{"formula": "hcp elemental ruthenium", "sg": "P63/mmc", "case": "at the r2SCAN equilibrium geometry", "xc": "HSE06 + Boltzmann transport with a constant mean free path", "remark": "not checked against measurements", "transverse orbital magnetoresistance Δρ/ρ (averaged over three axes, with field times mean free path at 100 T nm) [%]": 0.44, "transverse orbital magnetoresistance Δρ/ρ (averaged over three axes, with field times mean free path at 1000 T nm) [%]": 15, "longitudinal orbital magnetoresistance Δρ/ρ (averaged over three axes, with field times mean free path at 100 T nm) [%]": 0.097, "longitudinal orbital magnetoresistance Δρ/ρ (averaged over three axes, with field times mean free path at 1000 T nm) [%]": 2.9}
{"formula": "hcp Re", "sg": "P63/mmc", "case": "r2SCAN structure", "xc": "LAK + Boltzmann transport with a constant mean free path", "remark": "not checked against measurements; the lattice has imaginary phonons at 295 K in one or more functionals", "transverse orbital magnetoresistance Δρ/ρ (averaged over three axes, with field times mean free path at 100 T nm) [%]": 1.2, "transverse orbital magnetoresistance Δρ/ρ (averaged over three axes, with field times mean free path at 1000 T nm) [%]": 29, "longitudinal orbital magnetoresistance Δρ/ρ (averaged over three axes, with field times mean free path at 100 T nm) [%]": 0.60, "longitudinal orbital magnetoresistance Δρ/ρ (averaged over three axes, with field times mean free path at 1000 T nm) [%]": 13}
{"formula": "Y2ReC2", "sg": "Pnma", "case": "geometry optimized at the r²SCAN level, axis convention b < a < c", "xc": "r2SCAN+SOC + Boltzmann transport with a constant mean free path", "remark": "not checked against measurements", "transverse orbital magnetoresistance Δρ/ρ (averaged over three axes, with field times mean free path at 100 T nm) [%]": 2.2, "transverse orbital magnetoresistance Δρ/ρ (averaged over three axes, with field times mean free path at 1000 T nm) [%]": 47, "longitudinal orbital magnetoresistance Δρ/ρ (averaged over three axes, with field times mean free path at 100 T nm) [%]": 0.60, "longitudinal orbital magnetoresistance Δρ/ρ (averaged over three axes, with field times mean free path at 1000 T nm) [%]": 13}
{"formula": "LaPd2Sb2", "sg": "P4/nmm", "case": "at the r2SCAN equilibrium geometry", "xc": "LAK + Boltzmann transport with a constant mean free path", "remark": "not checked against measurements", "transverse orbital magnetoresistance Δρ/ρ (averaged over three axes, with field times mean free path at 100 T nm) [%]": 4.4, "transverse orbital magnetoresistance Δρ/ρ (averaged over three axes, with field times mean free path at 1000 T nm) [%]": 89, "longitudinal orbital magnetoresistance Δρ/ρ (averaged over three axes, with field times mean free path at 100 T nm) [%]": 1.6, "longitudinal orbital magnetoresistance Δρ/ρ (averaged over three axes, with field times mean free path at 1000 T nm) [%]": 19}